Computed values

Q: What does rev-vdW-DF2//r2SCAN+rVV10 give for acetylacetone (enol) adsorbed on Cu (111), bare (slab cell with a surface area of 0.88 nm²) (remark: this method missed its lab check on desorption)?
A: The molecular ΔE_ads (negative for binding) is -0.54 eV.

Task: estimate the r2SCAN+rVV10 result for MoO2Cl2 adsorbed on a full inhibitor layer of HCOOH (bound by HCOOH + OH* → CHO2* + H2O; 4.1 per nm²) on amorphous SiO2 with 4.1 OH per nm² (1.45 nm² cell) (remark: not checked against measurements; one patch of a glass that a learned potential made; the slab has a lower form).
Answer: molecular ΔE_ads (negative for binding) -0.96 eV